First-principles data

NbVFe [Imma, No. 74], at the lattice parameters of NbMnFe
functional: PBEsol
minimum optical phonon frequency ω_min at the Γ point (imaginary modes negative): 137.8 1/cm

Pd5AuAg2 [P2/m]
functional: PBEsol
minimum optical phonon frequency ω_min at the Γ point (imaginary modes negative): 59.64 1/cm

InGaBAlP4 [Pm, No. 6]
functional: MACE-MPA-0 (machine-learned potential)
minimum optical phonon frequency ω_min at the Γ point (imaginary modes negative): 67.62 1/cm

GeSi5C5Sn [P3m1, No. 156], external pressure of 20 GPa
functional: PBEsol
minimum optical phonon frequency ω_min at the Γ point (imaginary modes negative): 42.42 1/cm